DFT results

1. reaction Ru(acac)3* → Ru(acac)2* + acac* on Ru/Si-terminated CsCl-type RuSi(110), acac: acetylacetonate: RPBE//rev-vdW-DF2 (remark: DFT didn't follow the whole path) transition-state energy referenced to the vapour-phase reactant 2.54 eV
2. fragmentation of gaseous Zn(O2CH)2 into Zn(O2CH) and O2CH⁻ upon electron capture: r2SCAN-D4//ωB97X-D3(BJ) (remark: not checked against measurements) 0 K thermochemical limit for the reaction 0.97 eV
3. pair of neutral Ge and Sr atoms in vacuum, classical trajectories on the repulsive branch of the lowest potential curve found, Sr impinging on stationary Ge, laboratory impact energy: scalar-relativistic r2SCAN (remark: not checked against measurements) elastic stopping cross section at 221 eV 483 eV Å², elastic stopping cross section at 662 eV 873 eV Å², elastic stopping cross section at 2206 eV 1570 eV Å², elastic stopping cross section at 6619 eV 2480 eV Å²
4. non-crystalline In2O3, O atom (of a hydroxyl; neighbours In at 2.13 Å (which has 6 O), In at 2.29 Å (6 O), In at 2.36 Å (6 O); H at 0.997 Å; 1.0 Å from the defect) at interstitial H (charge -1; as a hydroxyl; nearest metals In at 2.6 Å, In at 2.7 Å, In at 2.8 Å, In at 2.9 Å and In at 2.9 Å): LAK ΔSCF on r2SCAN geometries (remark: a learned potential made the glass; it may ionize in a larger cell; metals trap two of the electrons, and in HSE06 such forms are almost never as stable as charge +1; includes a lasting rearrangement of the glass; without the cell's charged background, about 0.2 eV higher per unit of positive charge) ΔBE(O 1s) relative to the O mean in the defect-free film 1.48 eV